{"formula": "amorphous InGaZnO4 of low density (4.75 g/cm³)", "case": "In atom (bonded to 4 O; to 5 O without the defect; 3.73 Å from the defect) at an O vacancy holding two H (charge +2; as one H on metal and a hydroxyl; the missing O was bonded to 1 In, 1 Ga and 1 Zn; nearest metals Ga at 1.8 Å, In at 2.1 Å, Zn at 2.6 Å, Ga at 3.1 Å and Zn at 3.8 Å)", "xc": "HSE06 on r²SCAN geometries", "remark": "such values missed their lab check, which had only other elements; a learned potential made the glass; the sign means little, as η is near 1", "¹¹⁵In C_Q [MHz]": -317}
{"formula": "amorphous In-Ga-Zn oxide (In:Ga:Zn = 10:1:1)", "case": "In atom (bonded to 6 O; 3.17 Å from the defect) at interstitial H (charge -1; as a hydroxyl; nearest metals In at 2.6 Å, Zn at 2.6 Å, In at 2.7 Å, In at 2.8 Å and Zn at 2.9 Å)", "xc": "HSE06 on r²SCAN geometries", "remark": "such values missed their lab check, which had only other elements; a learned potential made the glass; it may ionize in a larger cell; metals trap two of the electrons, and in HSE06 such forms are almost never as stable as charge +1", "¹¹⁵In C_Q [MHz]": -243}
{"formula": "amorphous In-Zn-O with In:Zn = 1:3", "case": "In atom (bonded to 5 O; to 6 O without the defect; 2.46 Å from the defect) at an O vacancy holding one H (charge -1; as H on metal; the missing O was bonded to 1 In and 3 Zn; nearest metals Zn at 2.0 Å, Zn at 2.1 Å, Zn at 2.4 Å, In at 2.5 Å and Zn at 3.1 Å)", "xc": "r²SCAN", "remark": "such values missed their lab check, which had only other elements; a learned potential made the glass; it may ionize in a larger cell; metals trap two of the electrons, and in HSE06 such forms are almost never as stable as charge +1; includes a lasting rearrangement of the glass", "¹¹⁵In C_Q [MHz]": 327, "electric-field-gradient (EFG) asymmetry η": 0.23}
{"formula": "amorphous In-Ga-Zn-O (In:Ga:Zn = 4:2:3)", "case": "In atom (bonded to 7 O; 3.71 Å from the defect) at an O vacancy holding one H (charge -1; as H on metal; the missing O was bonded to 2 In and 2 Zn; nearest metals Zn at 1.8 Å, Zn at 1.9 Å, In at 2.1 Å, In at 2.5 Å and Zn at 3.6 Å)", "xc": "r²SCAN", "remark": "such values missed their lab check, which had only other elements; a learned potential made the glass; it may ionize in a larger cell; metals trap two of the electrons, and in HSE06 such forms are almost never as stable as charge +1", "¹¹⁵In C_Q [MHz]": -98, "electric-field-gradient (EFG) asymmetry η": 0.73}
{"formula": "amorphous In-Ga-Zn oxide (In:Ga:Zn = 1:1:4)", "case": "In atom (bonded to 6 O; 3.50 Å from the defect) at interstitial H (charge -1; as H on metal; nearest metals Zn at 1.7 Å, In at 1.8 Å, Zn at 2.6 Å, Ga at 3.2 Å and Zn at 3.2 Å)", "xc": "HSE06 on r²SCAN geometries", "remark": "such values missed their lab check, which had only other elements; a learned potential made the glass; usually not the lowest form at this charge", "¹¹⁵In C_Q [MHz]": -365}
{"formula": "amorphous In-Ga-Zn-O (In:Ga:Zn = 2:1:3)", "case": "In atom (bonded to 6 O; 3.24 Å from the defect) at interstitial H (charge -1; as H on metal; nearest metals In at 1.8 Å, In at 2.5 Å, In at 2.9 Å, In at 3.2 Å and Zn at 3.3 Å)", "xc": "LAK on r²SCAN geometries", "remark": "such values missed their lab check, which had only other elements; a learned potential made the glass; usually not the lowest form at this charge", "¹¹⁵In C_Q [MHz]": 133}
{"formula": "amorphous In-Ga oxide (In:Ga = 1:1)", "case": "In atom (bonded to 6 O at 2.02 to 2.61 Å), defect-free, quenched sample 3", "xc": "HSE06 on r²SCAN geometries", "remark": "such values missed their lab check, which had only other elements; a learned potential made the glass", "¹¹⁵In C_Q [MHz]": -339}
{"formula": "amorphous In-Ga-Zn-O (In:Ga:Zn = 2:1:1)", "case": "In atom (bonded to 5 O; 3.30 Å from the defect) at interstitial H (charge +1; as a hydroxyl; nearest metals Ga at 2.5 Å, In at 2.7 Å, In at 3.0 Å, In at 3.3 Å and Zn at 3.5 Å)", "xc": "LAK on r²SCAN geometries", "remark": "such values missed their lab check, which had only other elements; a learned potential made the glass", "¹¹⁵In C_Q [MHz]": 223}